First-principles data

a free-standing (111) film of 5 cation layers cut from non-polar orthorhombic (Pbcn) HfO2, indexed on a 4.9 × 5.7 × 5.2 Å cell, with 1 HF taken up on each face per 48 Å² cell by r2SCAN+rVV10 (remark: not checked against measurements) => average cation Bader charge in cation layer 1 from the surface (averaged over both surfaces) 2.64 e, average cation Bader charge in cation layer 2 from the surface (averaged over both surfaces) 2.67 e, average cation Bader charge in cation layer 3 from the surface (averaged over both surfaces) 2.67 e
vacuum-separated ZrO2 (100) slab containing 6 cation layers and constructed from the monoclinic structure (space group P21/c), NH3 coverage of 1 per 28 Å² on each side by r2SCAN+rVV10 (remark: not checked against measurements) => average cation Bader charge in cation layer 1 from the surface (averaged over both surfaces) 2.59 e, average cation Bader charge in cation layer 2 from the surface (averaged over both surfaces) 2.66 e, average cation Bader charge in cation layer 3 from the surface (averaged over both surfaces) 2.67 e
Pca2_1 Hf0.5Zr0.5O2 (111) slab in vacuum (8 cation layers), P ∥ c, alt. Hf/Zr planes, O swapped for 2 F on both sides, 4× per side per 45 Å² by r2SCAN+rVV10 (remark: not checked against measurements) => average Bader charge per cation in cation layer 1 from the P+ surface 2.74 e, average Bader charge per cation in cation layer 2 from the P+ surface 2.68 e, average Bader charge per cation in cation layer 3 from the P+ surface 2.67 e, average Bader charge per cation in cation layer 4 from the P+ surface 2.67 e, average Bader charge per cation in cation layer 5 from the P+ surface 2.67 e, average Bader charge per cation in cation layer 6 from the P+ surface 2.68 e
free-standing α-Al2O3(01-12) thin film (corundum, R-3c, 8 cation layers), orientation given for a 4.8 × 4.8 × 13.0 Å bulk cell, excess oxygen bound as peroxide, 1 O per 24 Å² cell on each surface by r2SCAN+rVV10 (remark: not checked against measurements) => average cation Bader charge in cation layer 1 from the surface (averaged over both surfaces) 2.51 e, average cation Bader charge in cation layer 2 from the surface (averaged over both surfaces) 2.51 e, average cation Bader charge in cation layer 3 from the surface (averaged over both surfaces) 2.52 e, average cation Bader charge in cation layer 4 from the surface (averaged over both surfaces) 2.52 e
isolated slab of 6 cation layers cleaved from bulk brookite TiO2 parallel to (001), indexing cell 9.2 Å × 5.4 Å × 5.1 Å, HCl uptake of 2 per 50 Å² per side by r2SCAN+rVV10 (remark: not checked against measurements) => average cation Bader charge in cation layer 1 from the surface (averaged over both surfaces) 2.30 e, average cation Bader charge in cation layer 2 from the surface (averaged over both surfaces) 2.34 e, average cation Bader charge in cation layer 3 from the surface (averaged over both surfaces) 2.35 e
a free-standing (111) film of 5 cation layers cut from cubic (fluorite, Fm-3m) CeO2, with 1 NH3 taken up on each face per 51 Å² cell by r2SCAN+rVV10 (remark: not checked against measurements) => average cation Bader charge in cation layer 1 from the surface (averaged over both surfaces) 2.37 e, average cation Bader charge in cation layer 2 from the surface (averaged over both surfaces) 2.39 e, average cation Bader charge in cation layer 3 from the surface (averaged over both surfaces) 2.39 e